DFT results

Compound  Case  Method  Mean C–N distance (defect C to 3 N neighbours) [Å]  Total spin moment m_spin [Bohr magnetons]
beta-Si3N4  carbon at an interstitial site (C_i), Cs geometry, charge q = +4  r2SCAN  1.361  0